DFT results

Q: What does r2SCAN+rVV10 give for the reaction Ru(chd)(CO)3 → Ru(CO)3* + chd* (Ru(chd)(CO)3 = tricarbonyl(1,3-cyclohexadiene)ruthenium) at a full inhibitor layer of acetylacetone (enol) (bound by Hacac → C5H7O2* + ½ H2; 2.7 per nm²), less one molecule per cell, on clean Cu(111) (1.48 nm² cell) (remark: not checked against measurements; the inhibitors move aside, over an unknown barrier)?
A: The reaction energy (from the separated reactants to the adsorbed products) is -1.15 eV.

Task: estimate the r2SCAN+rVV10 result for HfCl4 adsorbed on a full inhibitor layer of butanethiol (bound by BuSH + NH2* → C4H9S* + NH3; 3.8 per nm²), less one molecule per cell, on monoclinic HfO2(001) after amination to coverages of 3.8 nm⁻² bridging NH2 and 3.8 nm⁻² bridging OH (1.06 nm² cell) (remark: the slab has a lower form).
Answer: shortest distance from the molecule's Cl to the surface's Hf 2.79 Å, shortest distance from the molecule's Hf to an inhibitor's S 2.68 Å, shortest distance from the molecule's Hf to the surface's O 2.19 Å, height of the precursor's Hf above the undisturbed layer's top heavy atom -2.3 Å and net Bader charge of the adsorbed molecule -0.12 e

Q: What does optB88-vdW//r2SCAN+rVV10 give for the reaction Ru(chd)(CO)2* + H2 → Ru(chd)(CO)2(H2) (which leaves the surface) on amorphous MoO3 with 4.1 OH per nm² (a model of molybdenum's native oxide), carrying the product of Ru(chd)(CO)3 → Ru(chd)(CO)2* + CO (1.46 nm² cell) (remark: not checked against measurements; its electronic state is in doubt; one patch of a glass that a learned potential made; the precursor's own reaction is doubtful)?
A: The reaction energy (from the separated reactants to the adsorbed products) is 0.30 eV and the desorption energy of the gaseous product is 1.27 eV.

Task: estimate the rev-vdW-DF2//r2SCAN+rVV10 result for the reaction [C4H10O3P]* + Ru(tmm)(CO)3 → [C4H10O3P]Ru(tmm)(CO)2* + CO (Ru(tmm)(CO)3 = tricarbonyl(trimethylenemethane)ruthenium) at a full inhibitor layer of butylphosphonic acid (bound by BuPO3H2 → PC4H10O3* + ½ H2; 5.4 per nm²), less one molecule per cell, on clean Co(0001) (1.47 nm² cell) (remark: not checked against measurements; a spectator ligand has slipped on or left its metal; other bonds change too).
Answer: reaction energy (from the separated reactants to the adsorbed products) 1.13 eV

Task: estimate the optB88-vdW//r2SCAN+rVV10 result for the reaction [C5H7O2]* + Ru(cymene)(chd) → [C5H7O2]Ru(cymene)* + chd (Ru(cymene)(chd) = (1,3-cyclohexadiene)(p-cymene)ruthenium) at a full inhibitor layer of acetylacetone (enol) (bound by Hacac → C5H7O2* + ½ H2; 3.4 per nm²), less one molecule per cell, on bare TiN(100) (1.78 nm² cell) (remark: not checked against measurements; a higher saddle may lie on the way; from a constrained structure, not a true saddle; its electronic state is in doubt).
Answer: activation barrier (from the adsorbed state) 2.79 eV

Task: estimate the HSE06-D3(BJ)//r2SCAN+rVV10 result for H2 adsorbed on a full inhibitor layer of butyltrihydroxysilane (bound by Si(nBu)(OH)3 + H* → SiC4H11O2* + H2O; 2.8 per nm²) on OH-terminated amorphous SiO2 (4.1 OH nm⁻²) (1.45 nm² cell) (remark: r2SCAN+rVV10 missed its lab check on layers' densities and losses; one patch of a glass that a learned potential made; the slab has a lower form).
Answer: molecular adsorption energy (negative if bound) -0.10 eV

Q: What does transition-state theory on r2SCAN+rVV10 give for the reaction Ru(acac)3 → C15H20O6Ru* + H* (by C-H scission; Ru(acac)3 = tris(acetylacetonato)ruthenium) on clean Pt(111) (1.67 nm² cell, gas at 10 Pa) (remark: this method missed its lab check on sticking probabilities)?
A: The log10 of the reverse rate constant in s⁻¹ (250 °C) is -0.9 and the log10 of the reaction probability per collision (250 °C) is 0.0.

Task: estimate the transition-state theory on HSE06-D3(BJ)//r2SCAN+rVV10 result for the reaction HfCl4 → HfCl3* + Cl* at a full inhibitor layer of bis(dimethylamino)dimethylsilane (bound by SiMe2(NMe2)2 + H* → SiC4H12N* + C2H7N; 1.4 per nm²), less one molecule per cell, on Cu2O(100) surface bearing 5.6 bridging OH groups per nm², representing the native oxide of copper (1.43 nm² cell, gas at 10 Pa) (remark: not checked against measurements; from a constrained structure, not a true saddle; in the adsorbed product the ligand only bridges to the surface; no saddle was found; the product can fall back, so it assumes a further step that takes 1 s; with estimated vibrations).
Answer: log10 of the net rate per site in s⁻¹, ignoring competing reactions (150 °C) -2.2, log10 of the net rate per site in s⁻¹, ignoring competing reactions (250 °C) -1.7 and log10 of the net rate per site in s⁻¹, ignoring competing reactions (350 °C) -1.3

Task: estimate the transition-state theory on r2SCAN+rVV10 result for TaCl5 adsorbed on a full inhibitor layer of aniline (bound by aniline → C6H6N* + ½ H2; 2.7 per nm²) on clean W(110) (1.48 nm² cell) (remark: not checked against measurements; with estimated vibrations).
Answer: Arrhenius activation energy of molecular desorption (400 °C) 1.17 eV, log10 of the prefactor of molecular desorption in s⁻¹ (400 °C) 17.8, log10 of the rate constant of molecular desorption in s⁻¹ (250 °C) 6.5, log10 of the rate constant of molecular desorption in s⁻¹ (400 °C) 9.1 and log10 of the rate constant of molecular desorption in s⁻¹ (550 °C) 10.6

Q: What does transition-state theory on HSE06-D3(BJ)//r2SCAN+rVV10 give for the reaction C5H7O2* + H2O → Hacac + OH* at a full inhibitor layer of acetylacetone (enol) (bound by Hacac + OH* → C5H7O2* + H2O; 3.6 per nm²) on OH-terminated amorphous Al2O3 (7.2 OH nm⁻²) (1.11 nm² cell, gas at 10 Pa) (remark: r2SCAN+rVV10 missed its lab check on layers' densities and losses; one patch of a glass that a learned potential made; the loss may only thin the layer; the slab has a lower form; the top comes before the co-reactant splits)?
A: The log10 of the net rate per site in s⁻¹, ignoring competing reactions (150 °C) is -5.8, the log10 of the net rate per site in s⁻¹, ignoring competing reactions (250 °C) is -4.4, the log10 of the net rate per site in s⁻¹, ignoring competing reactions (350 °C) is -3.4 and the log10 of the net rate per site in s⁻¹, ignoring competing reactions (450 °C) is -2.7.

Q: What does transition-state theory on r2SCAN+rVV10 give for the reaction InMe3 → InMe2* + Me* (InMe3 = trimethylindium) at a full inhibitor layer of butanethiol (bound by BuSH → C4H9S* + ½ H2; 5.9 per nm²) on clean Mo(110) (1.54 nm² cell, gas at 10 Pa) (remark: not checked against measurements; from a constrained structure, not a true saddle; the inhibitors move aside, over an unknown barrier; the top may be a constrained point on the way into the layer; with estimated vibrations)?
A: The Arrhenius activation energy of the reaction from the adsorbed state (250 °C) is 2.47 eV, the log10 of the prefactor of the reaction from the adsorbed state in s⁻¹ (250 °C) is 12.1, the log10 of the rate constant of the reaction from the adsorbed state in s⁻¹ (250 °C) is -11.7, the log10 of the reverse rate constant in s⁻¹ (250 °C) is 4.5 and the log10 of the forward rate per site in s⁻¹, ignoring the reverse reaction (250 °C) is -20.4.

Q: What does rev-vdW-DF2//r2SCAN+rVV10 give for the reaction O-H* + HfCl4 → O-HfCl3* + HCl at a full inhibitor layer of butylphosphonic acid (bound by BuPO3H2 → PC4H10O3* + H*; 2.8 per nm²) on wurtzite CoO(0001) with 5.7 bridging OH per nm² (a model of cobalt's native oxide) (1.40 nm² cell) (remark: not checked against measurements; other bonds change too; this method nearly closes the oxide's gap)?
A: The reaction energy (from the separated reactants to the adsorbed products) is -1.43 eV and the reaction energy (from the separated reactants to the separated products) is -1.10 eV.

Q: What does transition-state theory on optB88-vdW//r2SCAN+rVV10 give for the reaction Ru(dmbd)(CO)2* + H2 → Ru(dmbd)(CO)(H2)* + CO on hydroxylated monoclinic ZrO2(-111), with 4.5 bridging OH per nm², carrying the product of Ru(dmbd)(CO)3 → Ru(dmbd)(CO)2* + CO (1.33 nm² cell, gas at 10 Pa) (remark: not checked against measurements)?
A: The log10 of the rate constant of the reaction from the adsorbed state in s⁻¹ (250 °C) is -3.6.

Task: estimate the optB88-vdW//r2SCAN+rVV10 result for the reaction O-[C4H12NSi]* + Hf(NMe2)4 → O-Hf(NMe2)3* + [C4H12NSi]NMe2 (Hf(NMe2)4 = tetrakis(dimethylamido)hafnium) at a full inhibitor layer of bis(dimethylamino)dimethylsilane (bound by SiMe2(NMe2)2 + H* → SiC4H12N* + C2H7N; 1.9 per nm²) on disordered RuO2/Ru(0001) with 3.8 OH nm⁻², a stand-in for ruthenium's native oxide (1.57 nm² cell) (remark: not checked against measurements; from a constrained structure, not a true saddle; its electronic state is in doubt; one patch of a glass that a learned potential made).
Answer: transition-state energy (relative to the separated reactants) 0.16 eV and activation barrier (from the adsorbed state) 1.29 eV

Q: What does HSE06-D3(BJ)//r2SCAN+rVV10 give for the reaction Si-H* + Hf(OiPr)4 → Si-Hf(OiPr)3* + iPrOH (Hf(OiPr)4 = tetraisopropoxohafnium) on H/Si(100)-(2×1) at one H per dimer atom (2.36 nm² cell) (remark: not checked against measurements)?
A: The reaction energy (from the separated reactants to the adsorbed products) is -0.22 eV, the reaction energy (from the separated reactants to the separated products) is 0.25 eV and the desorption energy of the gaseous product is 0.47 eV.

Q: What does r2SCAN+rVV10 give for the reaction RuCp2 → C10H9Ru* + H* (by C-H scission; RuCp2 = bis(cyclopentadienyl)ruthenium) on bare NiSi(010), in the setting Pnma, whose b is the shortest axis (1.13 nm² cell) (remark: crowded by its periodic images; the slab has a lower form)?
A: The Bader charge of the reacting Ni atom at the transition state is -0.33 e, the Bader charge of the reacting Si atom at the transition state is 0.98 e, the Bader charge of the reacting C atom at the transition state is -0.78 e and the Bader charge of the reacting H atom at the transition state is -0.05 e.